| Crystal | Space group | Method | Result |
|---|---|---|---|
| Hf3AlLaSr5Ge2O18 | Cm | r2SCAN meta-GGA | net magnetization 0.00 μ_B/atom |
| ScAuO2 | P6_3/mmc | r2SCAN meta-GGA | enthalpy of formation -2.43 eV per atom |